{"compound": "CO/Ru(0001)", "system": "1.02 nm² cell", "method": "optB88-vdW//rev-vdW-DF2", "remark": "a forced packing, past saturation", "average E_ads at 17.7 adsorbates/nm², negative for exothermic adsorption [eV]": -0.85}